We ran PET-OMAD-S (machine-learned potential) on ordered Al₀.₆₂₅In₀.₃₇₅P₀.₅As₀.₂₅Sb₀.₂₅ (Cm) and found that its average volume per atom is 24.9 Å3/atom.

We ran GGA-PBEsol on a neutral missing Si atom (site 1 of 2) in kyanite (Al₂SiO₅) (supercell of 32 atoms) and found that its mean outward relaxation of the nearest neighbours around the defect is 0.162 angstrom and its largest displacement of a host atom is 0.234 angstrom.

When the (10-10) surface of RuNi (R-3m) (4.5 Å film) is calculated with PW91, the electronic density of states near the Fermi level (within about 0.2 eV) is 2.035 states/eV per atom.

When CaPbB4C4 (I422) is calculated with GGA-PBEsol (remark: doubtful: the cell and its end members may not have kept one structure), the mixing enthalpy with respect to I4/mcm CaB₂C₂ and I4/mcm PbB₂C₂ is 24.25 meV/atom.

When C-site Ge in TiHf₂CN₂ (P3m1) (1/4 substitution) is calculated with r²SCAN, the a is 3.239 angstrom, the lattice parameter c is 7.776 angstrom, the avg. dopant–NN distance (6 neighbors) is 2.431 angstrom and the change in average atomic volume is 5.204 %.

We ran GGA-PBEsol on Zr-site Hf in intermetallic ZrV₂ (I4₁/amd) (1-in-8 doping, with -1.2% equibiaxial strain parallel to (001)) and found that its electronic density of states near the Fermi level (within about 0.4 eV) is 1.760 states/eV per atom.

We ran GGA-PBEsol on a (110)-oriented surface of titanium aluminide (TiAl) (Pmmm) (film thickness 4.7 Å) and found that its WF is 4.19 eV.

When intermetallic LiCo₂ (P6₃/mmc) is calculated with MACE-MPA-0 (machine-learned potential), the G_VRH is 46.92 GPa, the Young's modulus (Voigt–Reuss–Hill average) is 121.2 GPa, the elastic stiffness coefficient c11 is 175.5 GPa, the elastic stiffness coefficient c12 is 68.32 GPa, the elastic stiffness coefficient c13 is 59.02 GPa and the elastic stiffness coefficient c33 is 150.4 GPa.

We ran LDA on a 2D slab of yttrium chloride (YCl₃) (C2/m) (2-layer) and found that its conduction band minimum below the vacuum level is 3.92 eV.

We ran GGA-PBEsol on a NaCl-type ytterbium telluride(001) slab (film thickness 12.5 Å) and found that its WF is 3.18 eV.

We ran LDA on intermetallic Ti₃Pb (P6₃/mmc) (remark: doubtful: it includes the strain energy of another functional's geometry) and found that its E_form is -0.10 eV atom⁻¹.

We ran rev-vdW-DF2 on a 2D slab of ordered WS₁.₅Se₀.₅ (Cm) (2-layer) (remark: doubtful) and found that its E_vac − E_VBM is 5.06 eV.

Experiment gives bulk TaN (ε, hexagonal, P-62m) a band gap of 0 eV (a metal, no gap). When a (101̄0)-oriented surface of tantalum nitride (TaN) (P6₃/mmc) (film thickness 5.1 Å) is calculated with AM05, the calculated energy gap is 0.00 eV.

As measured, C (P63/mmc) has a = 2.46, c = 6.7 Å (hexagonal). When graphite (carbon) (P6₃/mmc) is calculated with rev-vdW-DF2, the a is 2.466 angstrom and the lattice parameter c is 6.639 angstrom.

We ran PET-OMAD-S (machine-learned potential) on Ga3AlP2As2 (Pm) and found that its average volume per atom is 21.4 Å3/atom.

When CuPt-ordered In₀.₅Ga₀.₅Sb is calculated with GGA-PBEsol, the a is 4.467 angstrom, the lattice parameter c is 21.93 angstrom, the crystal density is 5.628 g/cc, the mean nearest-neighbour (NN) spacing is 2.693 angstrom and the shortest interatomic distance is 2.646 angstrom.